Calculated properties

| Crystal | Symmetry | Case | Method | Remark | Result |
|---|---|---|---|---|---|
| LuF3 | Pm-3m | S substituting for F, 1 in 24 | DFT (PBEsol) | - | total magnetization of the cell 1 μ_B; largest local magnetic moment (spin contribution) 0.713 μ_B |
| Ir3Na3Cs6O2Cl16 | P1 | middle one of the dopant pairs | DFT (PBEsol) | - | total magnetization of the cell 2 μ_B; largest local magnetic moment (spin contribution) 0.421 μ_B; pair binding energy (negative = bound) -0.040 eV |
| zinc telluride | F-43m | Ge on the Te site, 1 out of 16 | DFT (r2SCAN) | doubtful: the moment doesn't fit the electron count, so bands are partly filled on this k-mesh | total magnetization of the cell 0.889 μ_B; largest local magnetic moment (spin contribution) 0.179 μ_B |
| zincblende zinc sulfide | - | Sc on the Zn site, 1 out of 27 | DFT (PBEsol) | doubtful: the moment doesn't fit the electron count, so bands are partly filled on this k-mesh | total magnetization of the cell 0.750 μ_B; largest local magnetic moment (spin contribution) 0.405 μ_B |
| Np4SO3 | Pm-3m | Se on the S site, 1 out of 4 | hybrid DFT (HSE06) | - | total magnetization of the cell 66.69 μ_B; largest local magnetic moment (spin contribution) 3.543 μ_B |
| Zn4Mg4S5Se3 | P3m1 | Cu on the Zn site (site 4 of 4), 1 out of 12 | DFT (r2SCAN) | doubtful: the moment doesn't fit the electron count, so bands are partly filled on this k-mesh | total magnetization of the cell 0.556 μ_B; largest local magnetic moment (spin contribution) 0.207 μ_B |
| Hg4SSe3 | Pmn21 | P on the Se site (site 2 of 2), 1 out of 12 | M08-SO | doubtful | total magnetization of the cell 1 μ_B |
| Sc2S2BrI | - | neutral Sc-site vacancy (next to 2 I and 4 S) in a sheet, supercell size: 36 atoms | DFT (PBEsol) | - | total magnetization of the cell 0.982 μ_B; largest local magnetic moment (spin contribution) 0.143 μ_B |
| RbMo3S3 | P63/m | Mn substituting for Mo, 8.33% Mn | r²SCAN+rVV10 | doubtful: the moment doesn't fit the electron count, so bands are partly filled on this k-mesh | total magnetization of the cell 1.667 μ_B; largest local magnetic moment (spin contribution) 2.586 μ_B |
| ThCs2Br5I | I4mm | neutral I self-interstitial, supercell size: 36 atoms | DFT (r2SCAN) | - | total magnetization of the cell 1 μ_B; largest local magnetic moment (spin contribution) 0.578 μ_B |
| silver tetracyanoborate | P-43m | Ni on the N site, 1 out of 16 | DFT (r2SCAN) | - | total magnetization of the cell 1 μ_B; largest local magnetic moment (spin contribution) 0.367 μ_B |
| cotunnite-type stannous chloride | Pnma | Bi on the Sn site, with 12.5% bismuth | rev-vdW-DF2 | - | total magnetization of the cell 0.999 μ_B; largest local magnetic moment (spin contribution) 0.403 μ_B |